Calculated properties

1. amorphous InGaZnO₄ cooled from the melt at 270 K/ps, O atom (bonded to 1 In, 1 Ga and 2 Zn at 1.90 to 2.19 Å), pristine, quenched model 1: DFT (r2SCAN) (remark: such values missed their lab check; a learned potential made the glass) ¹⁷O QCC (C_Q) 2.65 MHz, ηQ 0.53
2. clean ruthenium (0001) surface, TiCl4 adsorbed on a full inhibitor layer of butanethiol (bound by BuSH → C4H9S* + ½ H2; 5.7 per nm²), less one molecule per cell,, supercell area of 1.57 nm²: r²SCAN+rVV10 (remark: not checked against measurements; it binds more strongly between the inhibitors; the adsorbed precursor is ionized, so this holds only at about one per cell) molecular adsorption energy (negative if bound) -1.08 eV
3. α-quartz silica, nearest-neighbor Zr_Si–Oᵢ pair, charge -2, C1 symmetry, atom: the defect's O, with 1 Si and 1 Zr as neighbours: DFT (r2SCAN) (remark: further local modes may be missing) highest local vibrational mode (LVM) frequency with only this atom allowed to move 806 1/cm, single-atom vibrational frequency along the axis of intermediate stiffness with all other atoms frozen 398 1/cm, lowest vibrational wavenumber from the single-atom partial Hessian (all other atoms frozen) 319 1/cm
4. amorphous Si₃N₄ with 4.3 × 10¹⁴ F/cm² and 4.3 × 10¹⁴ NH/cm², reaction F* + BuSH → SBu* + HF (BuSH = butanethiol), 1.16 nm² surface unit cell, gas-phase pressure of 10 Pa: transition-state theory on rev-vdW-DF2//r²SCAN+rVV10 (remark: this method missed its lab check on sticking probabilities; its edge-sharing tetrahedra may be unusually reactive; one patch of a glass that a learned potential made; the slab has a lower form) Arrhenius activation energy of the reaction from the adsorbed state at 250 °C 1.67 eV, log10[k(250 °C)/s⁻¹] for the adsorbed precursor state reacting -4.8, log kb (base 10, backward reaction, s⁻¹) at 250 °C 5.0, base-10 logarithm of the reactive sticking coefficient, 250 °C -16.5